tetragonal YTiNi (P4/nmm, No. 129) / revTPSS / heat of formation -0.27 eV/atom
Li2SrGeTe4 (I-42m) / r²SCAN+rVV10 / heat of formation -0.97 eV/atom
orthorhombic Rb3AuSn4 (Pmmn, No. 59) / r²SCAN+rVV10 / heat of formation -0.38 eV/atom
Hf2ReOs (Fm-3m) / DFT (r2SCAN) / heat of formation -0.56 eV/atom
monoclinic Ag8Sn3WTe4S8 (Cm, No. 8) / r²SCAN+rVV10 / heat of formation -0.19 eV/atom
monoclinic V3MoC (C2/m, No. 12) / DFT (PBEsol) / heat of formation -0.31 eV/atom
cubic Sc4In3Al (Im-3m, No. 229) / DFT (r2SCAN) / heat of formation -0.48 eV/atom
orthorhombic ScHf4N6 (Cmcm, No. 63) / DFT (r2SCAN) / heat of formation -1.94 eV/atom
orthorhombic TmNiGa4 (Cmcm, No. 63) / DFT (r2SCAN) / heat of formation -0.55 eV/atom
triclinic La2Si3O9 (P-1, No. 2) / DFT (r2SCAN) / heat of formation -3.25 eV/atom
hexagonal RaNiO3 (P6_3/mmc, No. 194) / r²SCAN+U / heat of formation -1.82 eV/atom
Ta3Nb2Re (Cmmm) / DFT (r2SCAN) / heat of formation -0.18 eV/atom